DFT results

- C4H6N2Se2Ge (space group Pmmn): rVV10 (remark: doubtful: it relaxed to a cell whose proportions differ from the given one's by over 8%) theoretical band gap 2.66 eV
- Cs2GeCl5Br (space group I4mm), under uniaxial strain of +3% in the [001] direction, other dimensions fixed: PBEsol theoretical smallest direct gap 1.776 eV
- InSbSe4 (space group P2/m): LDA density of states within about 0.4 eV of the Fermi level 0.572 states/eV per atom
- NiAg (space group Pmma), AFM stacking of FM (100) layers: PBEsol spin polarisation near the Fermi level -29.93 %, energy relative to the ferromagnetic start 0.00 meV per Ni atom
- Ti4Mo3 (space group Cm): PET-MAD-S 1.6 (machine-learned potential) shear modulus (Hill average) 47.76 GPa, Young's modulus (Hill average) 129.2 GPa, Poisson's ratio (Hill average) 0.352, longitudinal speed of sound in a polycrystal 5.498 km/s, transverse speed of sound in a polycrystal 2.628 km/s, elastic Debye temperature 346.0 K
- SiP2O6F2 (space group P-3), +1.5% biaxial (0001) strain at constant perpendicular cell length: HLE16 electron effective mass 0.91 electron masses
- FeCo2Ge4 (space group C2/m), (001)-plane biaxial strain: +2.4%: BEEF-vdW magnetic moment 0.16 μB per atom
- BaVCoP2 (space group I-4m2): PBEsol+DMFT largest lasting moment of a d shell in the paramagnet 0.661 μB, largest instantaneous moment of a d shell 1.974 μB, mass enhancement of the quasiparticles 1.618
- Ge2S2SeTe (space group Pm), (100)-plane biaxial strain: +1.5%: r²SCAN+D3(BJ) lattice constant a 6.233 Å, lattice constant b 3.461 Å, lattice constant c 6.477 Å, density 4.943 g/cm³, mean distance to the nearest neighbour 2.465 Å, shortest distance from Ge to its first shell of neighbours 2.367 Å
- In2GaPAs2 (space group Pm): PET-OMAD-S (machine-learned potential) (remark: without LO-TO splitting) highest zone-center phonon 336 cm⁻¹
- ScBiS3 (space group P-1): PBEsol formation energy -1.12 eV per atom
- UNi2In (space group Fm-3m), +1.2% biaxial strain in the (001) plane: LDA volume 16.0 Å³ per atom